DFT results

crystal & system & theory & remark & result \\
\hline
polar orthorhombic (Pca21) HfO2 with Y on 6.25% of the cation sites and P on 6.25% of the cation sites & stress-free, one quasi-random Hf28Y2P2O64 cell, uniform polarization reversal with oxygen crossing the cation planes, through Pbcm & r2SCAN+rVV10 & - & volume per cation site (at the transition state) 33.36 Å³; calculated band gap (at the transition state) 2.8 eV \\
wurtzite GaN with 16.7% Zn and 16.7% Zr on the cation sublattice & film orientation (0001), biaxial strain +2%, one Ga$_{32}$Zn$_{8}$Zr$_{8}$N$_{48}$ SQS, switching path: uniform, via layered hexagonal & r2SCAN+rVV10 & - & volume per cation site (at the transition state) 23.25 Å³; c/a ratio (at the transition state) 1.452; calculated band gap (at the transition state) 1.7 eV \\
h-BN-like ZnO with 4.17% Y and 2.08% compensating vacancies on the cation sublattice, constrained to be planar & cell and ions relaxed to zero stress, single Zn$_{45}$Y$_{2}$O$_{48}$ SQS cell & r2SCAN+rVV10 & - & volume per cation site 22.56 Å³; c/a ratio 1.289 \\
layered hexagonal phase of GaN containing strontium at 12.5% and tin at 12.5% of the cation sites, constrained to stay flat & cell and ions relaxed to zero stress, single Ga$_{36}$Sr$_{6}$Sn$_{6}$N$_{48}$ SQS cell & r2SCAN+rVV10 & - & volume per cation site 25.00 Å³; c/a ratio 1.387 \\
sphalerite-type GaN with Be and Si occupying 25% and 25% of the cation sublattice, respectively & cell and ions relaxed to zero stress, single Ga$_{24}$Be$_{12}$Si$_{12}$N$_{48}$ SQS cell & r2SCAN+rVV10 & - & volume per cation site 19.63 Å³ \\
layered hexagonal phase of AlN containing lithium at 12.5% and phosphorus at 12.5% of the cation sites, constrained to stay flat & cell and ions relaxed to zero stress, single Al$_{36}$Li$_{6}$P$_{6}$N$_{48}$ SQS cell & r2SCAN+rVV10 & - & volume per cation site 19.19 Å³; c/a ratio 1.250 \\
wurtzite ZnS with Cd on 16.7% of the cation sites & stress-free, one quasi-random Zn40Cd8S48 cell, lowest unconstrained path found for polarization reversal in 48 formula units & r2SCAN+rVV10 & - & volume per cation site (at the transition state) 41.42 Å³; c/a ratio (at the transition state) 1.639; calculated band gap (at the transition state) 2.5 eV \\
Pca2₁ HfO$_{2}$ with 6.25% Nd on cation sites, compensated by vacancies on 1.56% of O sites & (111) epitaxial film, 0% biaxial strain, alloy modeled by one Hf$_{30}$Nd$_{2}$O$_{63}$ SQS, polarization reversal of 32 formula units along the lowest path found without constraints & r2SCAN+rVV10 & 4f levels left out & volume per cation site (at the transition state) 33.47 Å³; calculated band gap (at the transition state) 4.0 eV \\
Sc-doped antipolar orthorhombic Pbca Hf$_{0.75}$Zr$_{0.25}$O$_{2}$ with 6.25% Sc on the cation sites and 1.56% charge-compensating O vacancies on the O sites & cell and ions relaxed to zero stress, single Hf$_{23}$Zr$_{7}$Sc$_{2}$O$_{63}$ SQS cell & r2SCAN+rVV10 & - & volume per cation site 33.10 Å³ \\
polar Pca2₁ phase of Hf$_{0.5}$Zr$_{0.5}$O$_{2}$ with 9.38 cat.% Sc and 9.38 cat.% P & stress-free, one Hf$_{13}$Zr$_{13}$Sc$_{3}$P$_{3}$O$_{64}$ SQS, most favourable unconstrained ferroelectric reversal path identified in a cell of 32 f.u. & r2SCAN+rVV10 & - & volume per cation site (at the transition state) 33.70 Å³; calculated band gap (at the transition state) 4.1 eV \\
wurtzite AlN with 8.33% Ca and 8.33% Ti on the cation sublattice & film orientation (0001), biaxial strain -1%, one Al$_{40}$Ca$_{4}$Ti$_{4}$N$_{48}$ SQS, switching path: uniform, via layered hexagonal & r2SCAN+rVV10 & - & volume per cation site (at the transition state) 19.43 Å³; c/a ratio (at the transition state) 1.438; calculated band gap (at the transition state) 1.3 eV \\
polar Pca2₁ phase of HfO$_{2}$ with 6.25 cat.% Sc and 3.12 cat.% W & σ = 0, Hf$_{29}$Sc$_{2}$WO$_{64}$ SQS (one configuration), homogeneous P reversal through P4_2/nmc & r2SCAN+rVV10 & - & volume per cation site (at the transition state) 33.17 Å³; calculated band gap (at the transition state) 3.2 eV \\
polar Pca2₁ phase of Hf$_{0.5}$Zr$_{0.5}$O$_{2}$ with 6.25 cat.% La and 6.25 cat.% Ta & (001) epitaxial film, biaxial strain of -2%, alloy modelled by one Hf$_{14}$Zr$_{14}$La$_{2}$Ta$_{2}$O$_{64}$ SQS, spatially uniform switching via a tetragonal structure & r2SCAN+rVV10 & - & volume per cation site (at the transition state) 33.25 Å³; calculated band gap (at the transition state) 4.2 eV \\
sphalerite-type GaN with Li and Zr occupying 8.33% and 16.7% of the cation sublattice, respectively & cell and ions relaxed to zero stress, single Ga$_{36}$Zr$_{8}$Li$_{4}$N$_{48}$ SQS cell & r2SCAN+rVV10 & - & volume per cation site 24.02 Å³ \\
Pca2₁ Hf$_{0.5}$Zr$_{0.5}$O$_{2}$ with 6.25% Mg on cation sites, compensated by vacancies on 3.12% of O sites & (001) epitaxial film, 0% biaxial strain, alloy modeled by one Hf$_{15}$Zr$_{15}$Mg$_{2}$O$_{62}$ SQS, polarization reversal of 32 formula units along the lowest path found without constraints & r2SCAN+rVV10 & - & volume per cation site (at the transition state) 33.37 Å³; calculated band gap (at the transition state) 4.6 eV \\
wurtzite Al0.67Sc0.33N with Ca on 2.08% of the cation sites and Si on 2.08% of the cation sites & stress-free, one quasi-random Al30Sc16SiCaN48 cell, uniform polarization reversal through the layered hexagonal structure & r2SCAN+rVV10 & - & volume per cation site (at the transition state) 22.21 Å³; c/a ratio (at the transition state) 1.293; calculated band gap (at the transition state) 2.1 eV \\
polar orthorhombic (Pca21) Hf0.5Zr0.5O2 & (011) film at +3% biaxial strain, one quasi-random Hf16Zr16O64 cell, lowest unconstrained path found for polarization reversal in 32 formula units & r2SCAN+rVV10 & - & volume per cation site (at the transition state) 34.51 Å³; calculated band gap (at the transition state) 4.5 eV \\
Sr-doped antipolar orthorhombic Pbca Hf$_{0.5}$Zr$_{0.5}$O$_{2}$ with 3.12% Sr on the cation sites and 1.56% charge-compensating O vacancies on the O sites & coherent with the (111) plane of the polar phase at -1% biaxial strain, in its own most stable orientation, one SQS supercell (Zr$_{16}$Hf$_{15}$SrO$_{63}$) & r2SCAN+rVV10 & - & volume per cation site 33.30 Å³; mean in-plane stress (positive if tensile) -2.7 GPa \\
polar Pca2₁ phase of ZrO$_{2}$ with 3.12 cat.% Ge and 3.12 cat.% Ce & cell and ions relaxed to zero stress, single Zr$_{30}$GeCeO$_{64}$ SQS cell & r2SCAN+rVV10 & - & volume per cation site 34.08 Å³; mean polar displacement of the anions from their fluorite sites 0.261 Å \\